| Compound | Space group | System | Method | Computed band gap [eV] |
|---|---|---|---|---|
| In2GaAs2Sb | #164 | biaxial ε∥ = -2.4%, (0001) plane | DFT-r2SCAN | 0.00 |